A nanosheet of ordered MgI1.25Br0.75 (+3% biaxial strain in its plane) was studied in DFT-PBE, where its valence band maximum below the vacuum level equals 6.73 eV.
α-Ga4GeO8 [C2/m] was studied in HSE06@PBE, where its computed smallest direct gap equals 4.104 eV.
InGa2AlSb4 [P1] (P1 order with 80% unlike pairs) was studied in DFT-PBE, where its computed electronic band gap equals 0.00 eV.
LuAl3O6 [R3] was studied in PBEsol+D3(BJ), where its K0 equals 202 GPa.